TiCl4 over chlorinated rutile TiO2(110) bearing Cl at 2.6 nm⁻² in terminal and 2.6 nm⁻² in bridging sites, adsorbed without dissociation, 0.87/nm²; r²SCAN+rVV10; shortest Ti-Cl bond length between adsorbate and surface: 2.58 angstrom; shortest Cl-Ti bond length between adsorbate and surface: 2.55 angstrom; maximum adsorption-induced Ti–Cl bond length change: 0.210 angstrom